DFT results

* Al2GaAs3 [I-4m2, no. 119]: DFT-LDA hole mass (harmonic mean over directions) 0.183 m_e
* KH [Fm-3m, no. 225]: HSE06@PBE computed band gap 4.5 eV
* In3GaSb4 [Pmm2, no. 25]: MACE-MPA-0 (machine-learned potential) elastic Debye temperature 193.1 K
* HfZrC2 [P4/mmm]: DFT (PBE) volume 13 Å³/atom
* AuInGa4Se8 [F-43m, no. 216]: r2SCAN meta-GGA (remark: doubtful: it includes the strain energy of another functional's geometry) formation energy -0.5 eV/atom
* Ga3AsP2O12 [C2], +1.6% biaxial strain in the (001) plane: r2SCAN meta-GGA mean electron effective mass 0.58 m_e
* WMoS2Se2 [P3m1, no. 156], -1% biaxial strain in the (0001) plane: PBE+D3(BJ) lattice constant a 3.181 Å, lattice constant c 24.96 Å, density 7.617 g/cm³, mean distance to the nearest neighbour 2.441 Å, shortest distance from Mo to its first shell of neighbours 2.397 Å, longest distance from Mo to its first shell of neighbours 2.517 Å
* GeHf3O8 [C2, no. 5], +2.25% shear strain between [001] and [010]: DFT (PBEsol) energy relative to the unstrained cell 0.812 meV/atom, shear stress 0.445 GPa
* K2YTe2F [Cmmm, no. 65]: DFT (PBE) mean electron effective mass 0.34 m_e
* WMo3S3Te5 [Pm, no. 6], +1.6% biaxial strain in the (001) plane, other dimensions held: rev-vdW-DF2 mean distance to the nearest neighbour 2.553 Å, shortest distance from Mo to its first shell of neighbours 2.430 Å, longest distance from Mo to its first shell of neighbours 2.757 Å
* LaAgSTe [P21/c, no. 14], +1.6% biaxial strain in the (010) plane, other dimensions held: DFT-LDA energy relative to the unstrained cell 5.650 meV/atom, mean in-plane stress, positive in tension 2.259 GPa
* ScAuF4 [R-3m, no. 166]: PET-MAD-S 1.6+D3(BJ) (machine-learned potential) volume 13 Å³/atom